formula	space group	method	bulk modulus [GPa]
Cs2GaP	Fmmm	r²SCAN	15
LaDyTi2O5S2	Cmmm	r²SCAN	126
NaCl-type lutetium monotelluride	-	GGA-PBEsol	74
Ta2MnB2	P4/mbm	r²SCAN	257
K2HgCdSb2	No. 187	r²SCAN+rVV10	26
GaAl4N5	R3m	r²SCAN	208
Ba3SrSc2Ta2O12	P42/mcm	r²SCAN	164
Se2S	P21/c	r²SCAN	11
Fe3Co4	P4/mmm	r²SCAN	201
Si4TeO11	No. 167	r²SCAN	64
Mo4Al3Ge5	Pm	r²SCAN	160
SrCuGa3	No. 107	DFT-LDA	74